[HISS] orthorhombic Mn2Co3Si (manganese cobalt silicide) (No. 65), (010) face, thickness t = 11.9 Å (remark: doubtful): vacuum work function = 4.3 eV
[PBEsol] hexagonal Y3RuIn3Ge2 (yttrium ruthenium indium germanide) (No. 189), (10-10) face, thickness t = 12.5 Å: vacuum work function = 3.3 eV
[PBEsol] Ta-W compound Ta2W, (110) film, ~9 Å slab cut parallel to the {611} planes of the cubic parent structure: vacuum work function = 3.9 eV
[PBEsol] FePdNi4 (C2/m), (110) surface, 12.8 Å film: vacuum work function = 4.8 eV
[optB88-vdW] monoclinic TiHfTaSe6 (titanium hafnium tantalum selenide) (No. 8), sheet, 2 ML: vacuum work function = 5.3 eV
[PBEsol] Y-Au-In compound YAu2In, (110) film, approximately 7 Å thick, with Hg on the outermost Au sites: vacuum work function = 4.3 eV
[PBEsol] Pd2NiF8 (C2/m), (100) surface, 13.4 Å film (remark: not the ground state): vacuum work function = 6.9 eV
[optB88-vdW] cubic Ta-Sn compound TaSn (001) (No. 198), thickness t = 8.1 Å: vacuum work function = 4.4 eV
[r²SCAN+SOC] tetragonal Au3Cu2Ge (gold copper germanide) (No. 123), (110) face, thickness t = 6.6 Å: vacuum work function = 4.9 eV
[HSE06] rhombohedral CsPtF6 (cesium platinum fluoride) (No. 166), (11-20) face, thickness t = 12.0 Å: vacuum work function = 9.0 eV
[r²SCAN+SOC] rhombohedral Sc-Pt-Cu-Ga compound Sc4PtCu2Ga (10-10) (No. 166), thickness t = 5.3 Å: vacuum work function = 3.5 eV
[r²SCAN+SOC] monoclinic Sc-Au-Ga compound Sc3Au2Ga4 (001) (No. 12), thickness t = 14.6 Å: vacuum work function = 4.1 eV